Simulation summary

- Li3Ca3Zn5Sn in #44: PBEsol (remark: doubtful: the cell and its end members may not have kept one structure) Ca6Zn5Sn–Li6Zn5Sn mixing energy (Immm endmembers as reference) 54.48 meV atom⁻¹